First-principles data

Q: What does r2SCAN+rVV10 give for monoclinic As2Te5 [No. 12]?
A: The B0 is 25 GPa.

Q: What does r2SCAN give for TbFeC2 [Amm2]?
A: The bare plasma frequency ωpl is 0.29 eV, the rms band velocity at the Fermi level is 1.47 ×10⁵ m/s, the interconnect figure of merit ρλ is 949 ×10⁻¹⁶ Ω m², the ħω_p,min is 0.18 eV, the maximum plasma energy ħω_p is 0.35 eV and the best-axis ρλ is 726 ×10⁻¹⁶ Ω m².

Q: What does r2SCAN give for orthorhombic Pd2Cu5Zn [No. 55]?
A: The ε2^inter(3 eV) is 9.2 and the ε2^inter(5 eV) is 5.7.

Q: What does HSE06 give for tetragonal GaCrAsO6 [No. 102]?
A: The calculated minimum vertical gap between the valence and conduction bands is 1.92 eV.